DFT results

monoclinic ZrO2 (space group No. 14), beryllium dopant on a zirconium site (Be_{Zr}), in the q = 0 charge state
functional: r²SCAN
remark: such values missed their lab check, which had only other elements; metastable, as the same atoms form a lower defect
initial-state Zr 3d binding-energy shift from the perfect crystal (one atom 3.1 Å from the defect's centre): -0.06 eV
initial-state Zr 3d binding-energy shift from the perfect crystal (one atom 3.2 Å from the defect's centre): 0.24 eV
initial-state Zr 3d binding-energy shift from the perfect crystal (mean over 2 atoms 3.6 Å from the defect's centre): -0.01 eV
initial-state Zr 3d binding-energy shift from the perfect crystal (one atom 3.7 Å from the defect's centre): -0.07 eV